Relaxed structures from a DFT study of the aqueous half-reaction [Cu(C2H3O2)3(H2O)2]⁻ + e⁻ ⇌ [Cu(C2H3O2)3]²⁻ + 2 H2O; ligand, in any protonation state: acetate

They can include metastable forms and fragments. Learned potentials proposed many of the starting structures.

A dissolved species (6 C, 1 Cu, 15 H and 9 O atoms, charge -1, doublet), relaxed in B3LYP-D4 in a continuum of water:
31
pbc="F F F"
Cu 0.181 0.41 -0.282
O -0.849 1.671 0.85
C -1.967 2.221 0.555
C -2.569 3.097 1.633
O -2.568 2.061 -0.534
H -2.896 2.455 2.467
H -1.809 3.787 2.029
H -3.43 3.662 1.254
O -0.961 -1.1 0.324
C -0.717 -1.861 1.324
C -1.689 -3.002 1.537
O 0.267 -1.728 2.09
H -1.61 -3.405 2.556
H -1.439 -3.804 0.822
H -2.719 -2.682 1.331
O 1.366 -0.926 -1.176
C 2.456 -0.737 -1.817
C 3.186 -1.983 -2.267
O 2.942 0.396 -2.066
H 3.639 -2.46 -1.382
H 3.978 -1.744 -2.988
H 2.478 -2.703 -2.703
O -1.261 0.532 -2.298
O 1.19 1.997 -1.08
O 1.883 0.36 1.627
H -1.84 1.092 -1.714
H -1.707 -0.327 -2.342
H 1.979 1.518 -1.496
H 1.547 2.558 -0.374
H 1.618 1.064 2.236
H 1.323 -0.421 1.884

A dissolved species (6 C, 1 Cu, 13 H and 8 O atoms, charge -1, doublet), relaxed in B3LYP-D4 in a continuum of water:
28
pbc="F F F"
Cu 0.138 -0.117 -0.433
O -0.218 0.294 1.477
C 0.619 0.723 2.346
C 0.042 1.05 3.707
O 1.843 0.893 2.125
H -0.59 0.221 4.058
H 0.835 1.256 4.437
H -0.603 1.938 3.613
O 0.11 -2.05 0.067
C -0.412 -3.022 -0.588
C -0.408 -4.362 0.115
O -0.914 -2.911 -1.733
H 0.606 -4.591 0.477
H -1.065 -4.304 0.997
H -0.759 -5.162 -0.549
O -0.175 1.814 -0.825
C -0.769 2.328 -1.838
C -0.948 3.83 -1.798
O -1.189 1.668 -2.82
H -1.475 4.194 -2.689
H -1.51 4.109 -0.893
H 0.04 4.312 -1.73
O 2.449 0.119 -0.339
O 0.071 -0.579 -2.385
H -0.517 0.146 -2.741
H 2.855 -0.76 -0.31
H -0.427 -1.445 -2.364
H 2.373 0.406 0.613

A dissolved species (6 C, 1 Cu, 11 H and 7 O atoms, charge -1, doublet), relaxed in B3LYP-D4 in a continuum of water:
25
pbc="F F F"
Cu -0.258 0.218 -0.434
O 1.295 1.359 2.113
C 1.875 1.555 1.022
C 3.197 2.291 0.977
O 1.417 1.179 -0.119
H 3.052 3.253 0.461
H 3.583 2.476 1.987
H 3.929 1.713 0.393
O -1.402 1.81 -1.096
C -2.284 0.99 -1.509
C -3.574 1.466 -2.099
O -2.039 -0.253 -1.368
H -4.301 1.58 -1.278
H -3.443 2.444 -2.581
H -3.971 0.73 -2.811
O -0.364 -2.418 1.353
C 0.361 -2.513 0.338
C 1.029 -3.827 -0.006
O 0.586 -1.55 -0.484
H 2.086 -3.661 -0.26
H 0.538 -4.247 -0.899
H 0.945 -4.543 0.82
O -1.094 0.161 1.707
H -0.265 0.595 2.031
H -0.9 -0.81 1.742

A dissolved species (6 C, 1 Cu, 9 H and 6 O atoms, charge -1, doublet), relaxed in B3LYP-D4 in a continuum of water:
22
pbc="F F F"
Cu 0.32 0.11 0.094
O -1.162 2.161 -0.873
C -1.878 1.624 -0.004
C -3.269 2.126 0.305
O -1.481 0.598 0.672
H -4 1.382 -0.05
H -3.461 3.087 -0.19
H -3.404 2.226 1.392
O -0.114 -2.539 0.389
C -0.346 -2.307 -0.815
C -0.806 -3.394 -1.758
O -0.23 -1.124 -1.318
H -0.315 -3.292 -2.736
H -0.614 -4.388 -1.335
H -1.891 -3.279 -1.917
O 2.362 -0.022 -0.096
C 2.493 0.798 0.872
C 3.842 1.19 1.384
O 1.424 1.243 1.403
H 4.587 1.154 0.579
H 4.134 0.46 2.158
H 3.808 2.186 1.844

A dissolved species (6 C, 1 Cu, 13 H and 8 O atoms, charge -1, doublet), relaxed in B3LYP-D4 in a continuum of water:
28
pbc="F F F"
Cu -0.305 -0.238 -0.241
O -0.146 1.37 -1.414
C -0.113 1.418 -2.695
C 0.082 2.793 -3.295
O -0.242 0.417 -3.443
H 0.948 3.287 -2.828
H -0.805 3.408 -3.071
H 0.22 2.739 -4.382
O -0.116 -1.879 0.877
C -0.01 -3.092 0.474
C 0.25 -4.119 1.554
O -0.102 -3.447 -0.727
H 1.225 -3.911 2.021
H 0.249 -5.137 1.145
H -0.515 -4.03 2.341
O 0.927 0.668 1.026
C 0.612 1.402 2.026
C 1.771 2.003 2.792
O -0.568 1.651 2.377
H 2.228 2.792 2.172
H 1.437 2.443 3.74
H 2.543 1.242 2.976
O -1.195 -1.282 -1.705
O -2.292 0.445 0.765
H -0.777 -2.181 -1.584
H -0.826 -0.838 -2.521
H -1.763 0.974 1.426
H -2.718 1.101 0.194

A dissolved species (6 C, 1 Cu, 11 H and 7 O atoms, charge -1, doublet), relaxed in B3LYP-D4 in a continuum of water:
25
pbc="F F F"
Cu 0.391 -0.115 -0.201
O 1.574 -0.301 -1.898
C 2.541 0.234 -1.266
C 3.865 0.472 -1.922
O 2.331 0.587 -0.059
H 3.857 1.491 -2.345
H 4.029 -0.241 -2.741
H 4.679 0.415 -1.187
O -1.539 1.396 -1.666
C -1.977 0.237 -1.54
C -3.307 -0.175 -2.133
O -1.335 -0.693 -0.916
H -3.125 -0.89 -2.952
H -3.916 -0.691 -1.377
H -3.851 0.693 -2.527
O -0.533 -1.152 2.666
C -0.669 0.082 2.498
C -1.299 0.932 3.58
O -0.32 0.708 1.433
H -2.319 1.203 3.261
H -1.356 0.387 4.53
H -0.735 1.867 3.709
O 0.855 -2.215 0.656
H 1.789 -2.274 0.908
H 0.373 -1.957 1.488

A dissolved species (6 C, 1 Cu, 15 H and 9 O atoms, charge -1, doublet), relaxed in B3LYP-D4 in a continuum of water:
31
pbc="F F F"
Cu -0.32 -0.796 -0.096
O -1.713 0.429 -0.829
C -2.712 0.95 -0.221
C -3.545 1.917 -1.033
O -3.026 0.697 0.969
H -2.896 2.687 -1.477
H -4.322 2.389 -0.419
H -4.019 1.369 -1.863
O 0.742 -0.377 -1.732
C 1.991 -0.569 -1.938
C 2.542 -0.002 -3.228
O 2.756 -1.166 -1.14
H 3.542 -0.399 -3.443
H 1.859 -0.217 -4.063
H 2.606 1.094 -3.127
O 0.723 0.963 1.181
C 1.062 0.699 2.365
C 1.693 1.781 3.221
O 0.896 -0.45 2.899
H 1.839 2.713 2.659
H 2.66 1.428 3.612
H 1.044 1.977 4.09
O -1.4 -1.234 1.58
O -1.359 -2.677 -1.256
O 1.108 -2.039 0.671
H -0.746 -0.996 2.28
H -2.081 -0.497 1.544
H -0.893 -2.788 -2.099
H -1.162 -3.491 -0.766
H 1.238 -1.624 1.559
H 1.89 -1.773 0.099

A dissolved species (6 C, 1 Cu, 9 H and 6 O atoms, charge -1, doublet), relaxed in B3LYP-D4 in a continuum of water:
22
pbc="F F F"
Cu -0.08 0.162 0.289
O 1.366 0.482 -0.986
C 2.378 -0.255 -0.669
C 3.583 -0.167 -1.576
O 2.357 -1.021 0.316
H 4.487 -0.515 -1.06
H 3.405 -0.819 -2.447
H 3.723 0.857 -1.948
O -1.329 0.249 1.915
C -0.628 1.2 2.391
C -0.943 1.817 3.716
O 0.374 1.583 1.702
H -0.627 2.868 3.739
H -2.013 1.724 3.943
H -0.376 1.269 4.487
O -0.937 -1.283 -0.709
C -1.813 -0.776 -1.511
C -2.589 -1.762 -2.354
O -2.014 0.453 -1.581
H -3.28 -1.246 -3.032
H -3.155 -2.437 -1.693
H -1.889 -2.383 -2.933

A dissolved species with 12 outer waters (6 C, 1 Cu, 39 H and 21 O atoms, charge -1, doublet), relaxed in B3LYP-D4 in a continuum of water:
67
pbc="F F F"
Cu -0.238 -0.434 0.837
O -1.323 0.931 1.785
C -2.356 1.51 1.321
C -3.076 2.483 2.223
O -2.807 1.314 0.157
H -4.105 2.121 2.382
H -2.571 2.598 3.189
H -3.147 3.457 1.716
O -1.556 -1.849 1.351
C -1.74 -2.359 2.516
C -2.921 -3.296 2.641
O -1.012 -2.123 3.506
H -3.016 -3.681 3.663
H -2.8 -4.134 1.938
H -3.841 -2.763 2.356
O 0.888 -1.899 0.046
C 1.836 -1.822 -0.791
C 2.557 -3.089 -1.173
O 2.216 -0.729 -1.316
H 3.59 -3.026 -0.795
H 2.612 -3.165 -2.269
H 2.068 -3.977 -0.754
O -1.468 -0.334 -1.523
O 0.851 1.047 -0.019
O 1.077 -0.626 2.813
H -1.974 0.326 -0.986
H -2.025 -1.141 -1.482
H 1.471 0.505 -0.592
H 1.433 1.553 0.611
H 1.095 0.224 3.312
H 0.353 -1.18 3.208
O -0.451 0.731 -3.791
H -0.853 0.268 -3.011
H 0.425 0.299 -3.931
O 2.552 2.363 1.593
H 2.793 3.253 1.293
H 3.375 1.8 1.487
O 4.64 0.725 1.311
H 4.289 -0.123 1.679
H 4.765 0.541 0.35
O -2.017 0.544 -6.035
H -2.537 1.361 -6.062
H -1.464 0.626 -5.218
O -4.979 -0.385 -0.178
H -4.274 0.292 -0.063
H -5.539 -0.042 -0.891
O 3.527 -1.597 2.272
H 2.617 -1.291 2.523
H 3.925 -1.916 3.095
O -3.169 -2.448 -0.8
H -2.617 -2.348 0.011
H -3.902 -1.81 -0.651
O 2.032 -0.484 -4.055
H 2.205 -0.602 -3.093
H 2.718 0.13 -4.358
O 4.841 0.055 -1.39
H 3.914 -0.274 -1.457
H 4.875 0.825 -1.978
O -2.577 3.56 -1.528
H -2.815 2.824 -0.93
H -1.632 3.372 -1.74
O 1.273 1.876 3.952
H 1.893 1.927 4.694
H 1.79 2.169 3.162
O 0.068 2.852 -2.066
H 0.313 2.303 -1.29
H -0.079 2.182 -2.774

A dissolved species with 12 outer waters (6 C, 1 Cu, 39 H and 21 O atoms, charge -1, doublet), relaxed in B3LYP-D4 in a continuum of water:
67
pbc="F F F"
Cu -0.745 -0.704 -0.459
O -1.769 0.551 0.701
C -2.538 1.502 0.311
C -2.865 2.552 1.345
O -2.99 1.591 -0.854
H -3.235 2.074 2.264
H -1.938 3.087 1.604
H -3.606 3.266 0.967
O -1.717 -2.226 0.38
C -1.403 -2.87 1.445
C -2.3 -4.035 1.792
O -0.426 -2.58 2.172
H -2.003 -4.499 2.74
H -2.248 -4.78 0.983
H -3.344 -3.693 1.852
O 0.438 -2.052 -1.364
C 1.592 -1.874 -1.89
C 2.334 -3.114 -2.325
O 2.102 -0.74 -2.076
H 3.398 -2.899 -2.482
H 1.898 -3.459 -3.277
H 2.206 -3.92 -1.589
O -2.263 -0.598 -2.31
O 0.218 0.847 -1.292
O 1.339 -0.731 1.327
H -2.666 0.202 -1.895
H -2.889 -1.332 -2.148
H 1.062 0.402 -1.604
H 0.465 1.547 -0.614
H 1.225 0.046 1.908
H 0.723 -1.419 1.687
O -1.033 -4.302 -2.21
H -1.953 -4.015 -2.052
H -0.497 -3.548 -1.881
O 0.856 2.703 0.463
H 0.452 3.56 0.179
H 1.841 2.789 0.391
O 3.688 1.458 2.989
H 3.901 0.571 2.627
H 2.711 1.445 3.1
O -1.344 0.014 3.338
H -1.577 0.226 2.401
H -0.979 -0.886 3.27
O 4.385 0.287 -0.859
H 3.634 -0.092 -1.365
H 4.377 -0.225 -0.019
O 0.899 1.626 2.994
H 0.081 1.127 3.224
H 0.719 2.088 2.142
O 3.996 -0.976 1.592
H 3.006 -1.038 1.504
H 4.299 -1.845 1.892
O -0.475 4.946 -0.346
H 0.069 5.605 -0.802
H -1.102 4.605 -1.037
O 3.584 2.64 0.436
H 3.847 1.862 -0.111
H 3.686 2.313 1.361
O -0.512 2.196 -3.597
H -1.057 1.604 -4.137
H -0.283 1.666 -2.797
O -2.197 3.897 -2.19
H -1.601 3.387 -2.788
H -2.636 3.184 -1.675
O -3.49 -2.989 -1.485
H -2.975 -2.77 -0.669
H -4.373 -3.253 -1.187

A dissolved species with 12 outer waters (6 C, 1 Cu, 33 H and 18 O atoms, charge -1, doublet), relaxed in B3LYP-D4 in a continuum of water:
58
pbc="F F F"
Cu 0.607 0.496 0.693
O -0.554 2.837 -0.577
C -1.426 2.299 0.135
C -2.816 2.867 0.234
O -1.207 1.204 0.786
H -3.454 2.319 -0.479
H -2.822 3.931 -0.034
H -3.232 2.715 1.24
O 0.418 -2.36 0.909
C 0.235 -2.047 -0.286
C -0.046 -3.078 -1.348
O 0.249 -0.819 -0.681
H 0.501 -2.837 -2.27
H 0.207 -4.086 -0.999
H -1.122 -3.038 -1.582
O 2.608 0.191 0.977
C 2.614 1.122 1.843
C 3.858 1.557 2.539
O 1.492 1.697 2.068
H 4.224 2.467 2.036
H 4.632 0.782 2.481
H 3.638 1.814 3.585
O 2.154 3.457 -0.618
H 1.205 3.207 -0.577
H 2.17 4.302 -1.092
O -1.499 -2.137 2.98
H -0.708 -2.067 2.41
H -2.156 -2.541 2.364
O 3.544 1.534 -1.979
H 3.067 2.259 -1.501
H 4.029 1.979 -2.69
O 1.509 0.005 -2.98
H 1.086 -0.375 -2.177
H 2.269 0.54 -2.638
O -0.653 1.701 -3.204
H 0.165 1.147 -3.214
H -0.613 2.167 -2.346
O 0.021 1.617 4.518
H -0.798 1.213 4.146
H 0.609 1.695 3.743
O -3.104 -0.711 -0.221
H -2.893 -0.595 -1.178
H -2.463 -0.132 0.235
O 0.019 -4.975 1.737
H -0.55 -4.867 2.514
H 0.169 -4.055 1.419
O -2.483 -0.323 -2.877
H -3.262 -0.095 -3.407
H -1.856 0.435 -3.002
O -2.224 0.494 3.293
H -2 0.831 2.401
H -2 -0.468 3.231
O -3.112 -3.146 0.957
H -2.48 -3.724 0.502
H -3.091 -2.293 0.45
O 2.34 -2.108 -4.536
H 2.919 -2.646 -3.976
H 2.064 -1.355 -3.958

A dissolved species with 12 outer waters (6 C, 1 Cu, 33 H and 18 O atoms, charge -1, doublet), relaxed in B3LYP-D4 in a continuum of water:
58
pbc="F F F"
Cu 0.616 0.173 0.812
O -0.525 2.777 0.199
C -1.357 2.122 0.848
C -2.694 2.695 1.239
O -1.145 0.892 1.21
H -3.458 2.263 0.572
H -2.7 3.786 1.129
H -2.952 2.408 2.268
O 0.792 -2.758 0.842
C 0.228 -2.385 -0.202
C -0.205 -3.355 -1.272
O -0.026 -1.139 -0.448
H 0.37 -3.158 -2.189
H -0.046 -4.392 -0.951
H -1.267 -3.191 -1.509
O 2.646 -0.105 0.697
C 2.808 0.755 1.625
C 4.154 1.075 2.178
O 1.747 1.301 2.078
H 4.35 0.373 3.006
H 4.175 2.097 2.578
H 4.929 0.932 1.414
O -0.599 -2.513 3.245
H 0 -2.455 2.471
H -0.818 -1.58 3.487
O -1.114 -0.049 -2.675
H -0.764 -0.539 -1.893
H -0.606 0.798 -2.637
O 0.941 1.453 4.735
H 1.347 1.45 3.84
H 1.54 0.921 5.281
O -3.4 -0.768 0.886
H -3.168 -1.694 1.133
H -2.592 -0.245 1.065
O -1.33 0.064 3.889
H -0.555 0.538 4.27
H -1.398 0.419 2.978
O 2.851 0.699 -2.05
H 2.729 -0.138 -2.562
H 2.904 0.414 -1.118
O 0.033 -1.508 -4.656
H 0.023 -0.982 -5.47
H -0.436 -0.948 -3.981
O -2.693 -3.334 1.687
H -1.97 -3.089 2.321
H -3.39 -3.723 2.237
O 0.532 2.121 -2.278
H 1.384 1.623 -2.174
H 0.239 2.341 -1.366
O 2.49 -1.63 -3.459
H 1.632 -1.598 -3.954
H 3.17 -1.765 -4.135
O 0.792 4.353 -3.858
H 0.718 3.563 -3.268
H 1.365 4.965 -3.374
O -3.776 -0.018 -1.77
H -3.661 -0.336 -0.845
H -2.861 0.026 -2.125

A dissolved species (6 C, 1 Cu, 9 H and 6 O atoms, charge -2, singlet), relaxed in B3LYP-D4 in a continuum of water:
22
pbc="F F F"
Cu 0.239 -0.448 0.814
O 0.535 -2.329 1.131
C -0.436 -3.161 1.251
C -0.033 -4.614 1.419
O -1.643 -2.837 1.219
H 0.393 -4.978 0.47
H -0.894 -5.241 1.686
H 0.751 -4.708 2.186
O 0.554 -0.592 -1.499
C 0.502 0.427 -2.255
C 1.457 1.585 -1.985
O -0.3 0.545 -3.224
H 2.01 1.831 -2.905
H 0.875 2.478 -1.708
H 2.166 1.358 -1.179
O 0.046 1.45 1.087
C -0.947 2.099 0.594
C -0.868 3.61 0.71
O -1.919 1.561 0.02
H -1.855 4.073 0.577
H -0.198 3.98 -0.084
H -0.435 3.909 1.675

A dissolved species (6 C, 1 Cu, 9 H and 6 O atoms, charge -2, singlet), relaxed in B3LYP-D4 in a continuum of water:
22
pbc="F F F"
Cu -0.611 -0.41 0.459
O 0.166 -1.137 2.086
C 0.714 -2.298 2.092
C 1.38 -2.703 3.395
O 0.738 -3.065 1.104
H 0.73 -2.464 4.25
H 1.633 -3.771 3.402
H 2.307 -2.118 3.514
O 1.268 0.644 -0.254
C 1.445 1.164 -1.4
C 0.906 0.429 -2.621
O 2.026 2.269 -1.584
H 0.686 -0.624 -2.401
H 1.618 0.499 -3.457
H -0.028 0.919 -2.941
O -1.971 -0.022 -0.859
C -2.417 1.122 -1.233
C -1.952 2.352 -0.474
O -3.196 1.249 -2.205
H -2.606 3.212 -0.668
H -1.901 2.149 0.606
H -0.934 2.605 -0.81

A dissolved species (6 C, 1 Cu, 9 H and 6 O atoms, charge -2, singlet), relaxed in B3LYP-D4 in a continuum of water:
22
pbc="F F F"
Cu -0.45 0.182 0.785
O 0.126 -0.091 -1.391
C 1.094 -0.795 -1.817
C 2.338 -0.919 -0.946
O 1.076 -1.418 -2.915
H 3.247 -0.93 -1.566
H 2.293 -1.88 -0.408
H 2.397 -0.113 -0.202
O -1.406 1.864 0.573
C -0.769 2.978 0.55
C -1.615 4.211 0.288
O 0.465 3.083 0.731
H -2.384 4.302 1.072
H -2.142 4.101 -0.673
H -1.004 5.123 0.269
O 0.25 -1.37 1.707
C 0.082 -2.613 1.432
C -0.908 -2.982 0.341
O 0.723 -3.517 2.015
H -1.742 -2.267 0.297
H -0.384 -2.945 -0.628
H -1.288 -4.003 0.486

A dissolved species (6 C, 1 Cu, 9 H and 6 O atoms, charge -2, singlet), relaxed in B3LYP-D4 in a continuum of water:
22
pbc="F F F"
Cu -0.301 0.343 0.763
O 0.294 1.032 2.476
C 0.458 2.261 2.812
C 0.089 3.323 1.791
O 0.911 2.593 3.93
H 0.769 3.242 0.927
H 0.164 4.333 2.214
H -0.932 3.148 1.419
O -1.559 -2.448 0.402
C -1.791 -1.679 -0.558
C -2.504 -2.198 -1.793
O -1.43 -0.448 -0.598
H -1.741 -2.443 -2.551
H -3.076 -3.109 -1.571
H -3.163 -1.429 -2.222
O 1.54 0.773 -0.517
C 2.155 -0.099 -1.208
C 1.856 -1.569 -0.937
O 2.979 0.185 -2.121
H 2.713 -2.205 -1.202
H 1.571 -1.735 0.111
H 1.001 -1.872 -1.565

A dissolved species with 12 outer waters (6 C, 1 Cu, 33 H and 18 O atoms, charge -2, singlet), relaxed in B3LYP-D4 in a continuum of water:
58
pbc="F F F"
Cu 0.117 -0.104 1.785
O 0.15 -2.008 1.954
C -0.752 -2.789 1.476
C -0.423 -4.262 1.452
O -1.842 -2.378 1.018
H 0.22 -4.45 0.577
H -1.333 -4.868 1.355
H 0.141 -4.554 2.348
O 1.295 -0.191 -0.417
C 1.039 0.569 -1.396
C 1.473 2.017 -1.341
O 0.454 0.156 -2.447
H 2.343 2.139 -2.007
H 0.675 2.672 -1.717
H 1.764 2.313 -0.326
O 0.097 1.79 2.055
C -0.586 2.606 1.327
C -0.274 4.07 1.501
O -1.441 2.223 0.502
H -0.169 4.314 2.568
H -1.044 4.7 1.038
H 0.695 4.274 1.018
O -2.468 -3.085 -1.614
H -1.582 -2.909 -2.019
H -2.312 -2.957 -0.654
O 2.184 -2.751 -0.835
H 1.846 -1.833 -0.703
H 2.451 -3.021 0.064
O -2.093 1.013 -3.245
H -1.202 0.724 -2.955
H -2.717 0.409 -2.77
O 0.006 -2.535 -2.671
H 0.677 -2.902 -2.063
H 0.146 -1.556 -2.592
O -3.119 0.051 0.734
H -2.586 -0.761 0.901
H -2.464 0.782 0.667
O -3.793 -0.644 -1.856
H -3.624 -0.331 -0.933
H -3.368 -1.535 -1.867
O -2.248 3.43 -1.861
H -1.964 3.121 -0.973
H -2.224 2.607 -2.402
O 3.512 -0.112 1.203
H 2.746 -0.041 0.584
H 3.387 -0.997 1.608
O 2.759 -2.722 1.996
H 1.791 -2.546 2.106
H 3.01 -3.304 2.728
O 0.965 1.478 -4.822
H 0.102 1.529 -5.258
H 0.778 1.028 -3.964
O 2.849 2.177 2.64
H 1.885 2.173 2.477
H 3.151 1.35 2.199
O -0.02 2.143 4.84
H 0.032 2.048 3.865
H 0.902 2.241 5.119

A dissolved species with 12 outer waters (6 C, 1 Cu, 35 H and 19 O atoms, charge -2, singlet), relaxed in B3LYP-D4 in a continuum of water:
61
pbc="F F F"
Cu 1.088 -0.68 0.189
O 0.368 -0.246 1.974
C -0.585 -0.766 2.646
C -1.056 -2.153 2.279
O -1.151 -0.149 3.588
H -1.659 -2.597 3.08
H -1.673 -2.077 1.372
H -0.201 -2.799 2.041
O 2.562 -0.582 -1.145
C 3.357 0.408 -1.304
C 3.582 1.341 -0.137
O 3.929 0.634 -2.404
H 4.495 1.934 -0.274
H 2.723 2.027 -0.077
H 3.624 0.779 0.806
O -0.505 0.806 -0.929
C -1.683 0.42 -0.654
C -2.561 1.335 0.172
O -2.128 -0.712 -1.013
H -2.537 2.355 -0.237
H -3.595 0.973 0.224
H -2.144 1.382 1.191
O -0.044 -2.414 -0.887
H -0.844 -1.855 -1.066
H 0.445 -2.474 -1.736
O 0.281 1.616 -3.487
H 0.982 1.032 -3.852
H 0.051 1.238 -2.612
O -0.951 -4.937 -0.113
H -0.621 -4.05 -0.383
H -1.849 -4.765 0.249
O -3.51 -4.437 0.935
H -4.163 -5.03 0.536
H -3.785 -3.527 0.653
O 2.342 0.012 -4.563
H 2.987 0.222 -3.845
H 2.035 -0.881 -4.309
O 1.214 2.313 2.51
H 0.539 2.584 3.168
H 0.966 1.373 2.333
O -0.988 2.482 4.234
H -1.036 1.514 4.02
H -0.8 2.52 5.184
O 1.721 -2.292 -3.035
H 2.175 -1.689 -2.388
H 2.303 -3.062 -3.127
O -4.205 -1.891 0.222
H -3.467 -1.417 -0.25
H -4.961 -1.848 -0.382
O 0.377 3.211 0.02
H 0.697 2.967 0.92
H 0.04 2.357 -0.35
O 3.779 3.243 -3.234
H 3.888 2.31 -2.928
H 3.258 3.171 -4.049
O -3.411 -1.074 4.803
H -2.585 -0.756 4.36
H -3.684 -0.337 5.369
O 2.233 4.701 -1.382
H 1.603 4.098 -0.922
H 2.74 4.138 -2.006
